Calculated properties

crystal & space group & case & experimental value & method & remark & result \\
\hline
Hf4TiN4 & I4/m & - & - & r2SCAN meta-GGA & - & mean atomic volume 12.4 Å³/atom \\
iron vanadate-II & - & (011) slab & - & r2SCAN+U & - & VBM depth below vacuum 7.90 eV \\
BaZn7Pd8F48 & R-3 & - & - & r2SCAN0 & - & net magnetic moment μ 0.00 μ_B/atom \\
rubidium samarium copper sulfide (RbSm₂CuS₄) & No. 63 & - & - & the study of doping limits (r2SCAN, against HSE06's band edges) & - & upper limit of the Fermi level under n-type doping, measured down from the CBM -0.01 eV; p-type pinning energy relative to the VBM -0.22 eV \\
NaSiBO$_4$ & P1, No. 1 & - & - & r2SCAN meta-GGA & - & compression modulus 92 GPa \\
Ca$_2$CsCl$_5$ & Cmmm, No. 65 & (100) slab & - & r2SCAN+rVV10 & - & VBM depth below vacuum 6.66 eV \\
Mg3Sb2As2O6F6 & Fmm2 & wavelength: 589 & - & HSE06 with independent particles, at 589 nm & - & HSE06 refractive index at 589 nm (for photon energies below the direct gap) 1.79; HSE06 birefringence at 589 nm (if below the direct band gap) 0.010 \\
τ-MnAl & P4/mmm & (101) surface & - & r2SCAN meta-GGA & - & γ$_{surf}$ 1.61 J/m^2 \\
BiHf$_6$Mg$_{29}$N$_4$ & P3m1, No. 156 & spin polarization neglected & - & r2SCAN meta-GGA & - & ΔH$_f$ -0.38 eV per atom \\
Th3Mn & Cmcm & - & - & r2SCAN meta-GGA & - & elongation of the Wulff shape 1.05; degree of flatness of the equilibrium particle shape 1.12; mean surface energy of the equilibrium morphology 1.12 J/m^2; formation energy of a 5-nanometer particle 0.347 eV per atom; equilibrium crystal shape (ECS) sphericity Ψ 0.94 \\
Y$_4$N$_3$F$_3$ & I2$_1$3, No. 199 & - & - & HSE06 hybrid DFT & - & calculated energy band gap 3.22 eV \\
AlGa$_2$InO$_6$ & Pna2$_1$, No. 33 & - & - & r2SCAN meta-GGA & - & net magnetic moment μ 0.00 μ_B/atom \\
ZnCdO$_2$ & P4$_1$2$_1$2, No. 92 & - & - & HSE06 hybrid DFT & - & mean atomic volume 14.5 Å³/atom \\
Zn$_4$Ge$_5$P$_6$Te & F$\bar{4}$3m, No. 216 & - & - & r2SCAN meta-GGA & - & compression modulus 75 GPa \\
Ti4Au4C3 & R-3m & - & - & r2SCAN meta-GGA & - & density 11.23 g/cm3; energy above the convex hull of competing phases -3 meV atom⁻¹; cohesive energy per atom 5.70 eV per atom; electronic density of states at the Fermi level N(E$_F$) 0.28 per eV per atom \\
ThSiS4 & I41/a & - & - & DFT (PBEsol) & - & shear modulus μ 34 GPa; E 90 GPa \\
Li$_2$SbAsF$_{12}$ & R$\bar{3}$, No. 148 & - & - & HSE06 hybrid DFT & - & calculated energy band gap 7.89 eV \\
Be$_4$CdTe$_5$ & I$\bar{4}$m2, No. 119 & (101) slab & - & r2SCAN+rVV10 & may be polar & γ$_{surf}$ 0.58 J/m^2 \\
Ti$_3$MnO$_6$ & P1, No. 1 & - & - & r2SCAN+U & the magnetic order is undecided & largest atom-resolved magnetic moment 4.09 Bohr magnetons; saturation magnetic polarisation J$_s$ 0.32 T \\
NdBO3 & Pnma & - & - & r2SCAN meta-GGA & - & electronic dielectric constant 3.56; lowest optical phonon frequency at Γ 104 cm-1; highest zone-centre vibrational frequency including the LO shift 1416 cm-1 \\
Mo$_2$HfMnMg$_2$Ba$_6$O$_{18}$ & I4/mmm, No. 139 & - & - & r2SCAN+U & - & largest atom-resolved magnetic moment 2.61 Bohr magnetons; saturation magnetic polarisation J$_s$ 0.00 T; energy of the lowest non-ferromagnetic order relative to the ferromagnetic state -5 meV per magnetic atom \\
MoCo$_3$Ac$_4$O$_{12}$ & P2$_1$/c, No. 14 & - & - & r2SCAN+U & - & density 8.54 g/cm3; energy above the convex hull of competing phases -4 meV atom⁻¹ \\
GaZnLiS$_3$ & Cm, No. 8 & P$_{S}$ & - & the study of a defect (r2SCAN+rVV10, along one configuration coordinate) & - & RT width of the acceptor PL band 0.39 eV; Huang–Rhys parameter S of the defect center 15.3 \\
In$_4$Sc$_6$CuAg$_4$Li$_5$O$_{20}$ & C2/m, No. 12 & (111) slab & - & r2SCAN meta-GGA & may be polar & γ$_{surf}$ 1.17 J/m^2 \\
Ir$_2$ThAs & P2$_1$/c, No. 14 & - & - & r2SCAN meta-GGA & - & net magnetic moment μ 0.00 μ_B/atom \\
Ni$_3$Ge$_2$Si & P2$_1$/c, No. 14 & - & - & r2SCAN meta-GGA & - & density 7.54 g/cm3; energy above the convex hull of competing phases 30 meV atom⁻¹; cohesive energy per atom 4.72 eV per atom; electronic density of states at the Fermi level N(E$_F$) 0.28 per eV per atom \\
Ca$_2$Ge$_3$O$_8$ & C2/m, No. 12 & - & - & HSE06 hybrid DFT & - & calculated min. direct gap 5.38 eV \\
trechmannite (AgAsS$_2$) & - & - & density 4.77 g/cm³ (trechmannite, synthetic, X-ray density) & r2SCAN meta-GGA & - & density 4.64 g/cm3; energy above the convex hull of competing phases -8 meV atom⁻¹; cohesive energy per atom 3.09 eV per atom \\
B$_4$As$_3$P & Pmc2$_1$, No. 26 & - & - & the study of doping limits (r2SCAN, against HSE06's band edges) & - & upper limit of the Fermi level under n-type doping, measured down from the CBM -0.09 eV; p-type pinning energy relative to the VBM -1.05 eV \\
ReCu$_2$Cl$_6$ & P$\bar{3}$, No. 147 & - & - & r2SCAN meta-GGA & - & mean atomic volume 22.9 Å³/atom \\
Y$_4$CsGe$_5$ & Cmcm, No. 63 & - & - & r2SCAN meta-GGA & - & mean atomic volume 28.3 Å³/atom \\
TaV2In2C2 & P-3m1 & - & - & DFT (PBEsol) & - & ΔH$_f$ -0.44 eV per atom \\